Task: estimate the r²SCAN+rVV10 result for VB₂(10-12) on an In₄Sn₃O₁₂(001) substrate (remark: this method failed a lab check: work of separation).
Answer: interface separation energy 2.73 J m⁻²